K2CuTaS4 in Fddd / r2SCAN+rVV10 / centroid of the occupied S 3p PDOS (E_VBM = 0): -2.47 eV
BaAg2SiTe2Se2 in C2 / r2SCAN+rVV10 / centroid of the occupied Te 5s PDOS (E_VBM = 0): -11.77 eV / tellurium 5p occupation number per atom: 4.7 / centroid of the occupied Te 5p PDOS (E_VBM = 0): -3.21 eV / selenium 4p occupation number per atom: 4.8 / centroid of the occupied Se 4p PDOS (E_VBM = 0): -3.54 eV
kesterite copper zinc silicon selenide / r2SCAN meta-GGA / centroid of the occupied Se 4p PDOS (E_VBM = 0): -3.85 eV
Ga8As7P in F-43m / r2SCAN meta-GGA / centroid of the occupied As 4p PDOS (E_VBM = 0): -3.04 eV / phosphorus 3p occupation number per atom: 3.7 / centroid of the occupied P 3p PDOS (E_VBM = 0): -3.38 eV
Rb2CeSnSe4 in P2/m / r2SCAN+rVV10 / centroid of the occupied Sn 5s PDOS (E_VBM = 0): -5.32 eV / tin 5p occupation number per atom: 1.7 / selenium 4p occupation number per atom: 4.7 / centroid of the occupied Se 4p PDOS (E_VBM = 0): -2.19 eV
CsPrCdTe3 in Cmcm / r2SCAN+rVV10 / centroid of the occupied Te 5s PDOS (E_VBM = 0): -10.29 eV / tellurium 5p occupation number per atom: 4.8 / centroid of the occupied Te 5p PDOS (E_VBM = 0): -1.62 eV
PbPdBr5 in C2/c / r2SCAN+rVV10 / centroid of the occupied Br 4p PDOS (E_VBM = 0): -2.51 eV
Na2Ag2ThSe4 in C2/m / r2SCAN+rVV10 / centroid of the occupied Se 4p PDOS (E_VBM = 0): -2.37 eV
RbKZrBr6 in P-31c / r2SCAN+rVV10 / centroid of the occupied Br 4p PDOS (E_VBM = 0): -1.20 eV
AgIn4GaSe8 in P-42m / r2SCAN+rVV10 / centroid of the occupied Ga 4s PDOS (E_VBM = 0): -7.71 eV / gallium 4p occupation number per atom: 1.7 / selenium 4p occupation number per atom: 4.5 / centroid of the occupied Se 4p PDOS (E_VBM = 0): -2.75 eV
Cs3Li2SnI9 in P-3m1 / r2SCAN+rVV10 / centroid of the occupied I 5p PDOS (E_VBM = 0): -1.42 eV
Ni2GaSeS2 in P1 / r2SCAN meta-GGA / centroid of the occupied Se 4p PDOS (E_VBM = 0): -4.10 eV / sulfur 3p occupation number per atom: 4.8 / centroid of the occupied S 3p PDOS (E_VBM = 0): -4.46 eV
Li2BaGeTeSe3 in Cm / r2SCAN+rVV10 / centroid of the occupied Te 5s PDOS (E_VBM = 0): -10.22 eV / tellurium 5p occupation number per atom: 4.8 / centroid of the occupied Te 5p PDOS (E_VBM = 0): -1.59 eV / selenium 4p occupation number per atom: 4.9 / centroid of the occupied Se 4p PDOS (E_VBM = 0): -2.02 eV
CsRb2PuBr6 in P21/c / r2SCAN+U / centroid of the occupied Pu 5f PDOS (E_VBM = 0): -0.56 eV / bromine 4p occupation number per atom: 5.5 / centroid of the occupied Br 4p PDOS (E_VBM = 0): -1.89 eV
Sn3Se2S2 in C2/m / r2SCAN+rVV10 / centroid of the occupied S 3p PDOS (E_VBM = 0): -2.92 eV
rhombohedral caesium germanium iodide / r2SCAN+rVV10 / centroid of the occupied I 5p PDOS (E_VBM = 0): -2.61 eV